First-principles data

- Ca2HgCdS4 in I-42m: an independent-particle absorption spectrum (r2SCAN+rVV10, shifted to HSE06's gap) calculated offset of the absorption edge above E_g 0.13 eV, refractive-index anisotropy at 589 nm 0.064, refractive index at 589 nm 2.33
- Ir4SrGe2 in No. 136: r2SCAN, harmonic upper limit of the r2SCAN phonon spectrum 242 1/cm, minimum r2SCAN phonon frequency at cell-doubling zone-boundary points (negative if imaginary) 43 1/cm, ratio of the frequencies just above and just below the lowest phonon gap in r2SCAN (1 for a gapless spectrum) 1.07, r2SCAN rms vibrational amplitude of Ge per Cartesian direction at 0 K 0.0365 Å, mean vibration frequency of germanium atoms with the r²SCAN meta-GGA 197 1/cm, mean force constant of Ge (r2SCAN) 176 N/m
- V4Mn5O12 in No. 15: r2SCAN+U, with HSE06's ε∞ static k value 12.0
- VAlO3 in No. 148: DFT-HSE06 phonon MFP at 50% of cumulative κ_L at 300 K from the HSE06 Boltzmann transport equation 50.0 nm, relative weight of the four-phonon channel in the scattering of phonons that carry heat, from HSE06-based Boltzmann transport at 300 K 2.7 %
- MoCu2O5 in No. 12: r2SCAN+U volume per atom 13.4 Å3/atom
- AgC2O2 in No. 14: a fit to the RPA's screening (on r2SCAN's bands) range-separation parameter 1.38 Å⁻¹
- Sr4V4O11 in C2: DFT-r2SCAN volume per atom 12.9 Å3/atom
- Cd2Ca2TeSe3 in No. 5: HSEsol magnetic moment per atom 0.00 μB/atom
- molybdenum ditelluride in No. 160: strained cells' levels (r2SCAN, without spin-orbit coupling) deformation potential constant for holes 4.3 eV
- β-zirconium: DFT-r2SCAN formation energy per atom 0.13 eV per atom
- dysprosium oxytelluride in No. 139: DFT-r2SCAN formation energy per atom -3.30 eV per atom
- In2TeO6 in P42/mnm, temperature: 300: Boltzmann equation in PET-MAD, on a structure that the potential relaxed and DFT didn't average κ_L at 300 K (MLIP, BTE) 16.65 W/(m K), lattice contribution to the thermal conductivity at 300 K, maximum over all directions (Boltzmann transport, machine-learnt potential) 18.09 W/(m K), lattice contribution to the thermal conductivity at 300 K, minimized over direction (Boltzmann equation, ML interatomic potential) 13.78 W/(m K), κ_L,max/κ_L,min at 300 K (MLIP, BTE) 1.31, average lattice thermal conductivity without isotope scattering at 300 K from the Boltzmann transport equation with a machine-learned interatomic potential 16.76 W/(m K), mean relative phonon linewidth at 300 K (BTE, machine-learning potential) 1.10 %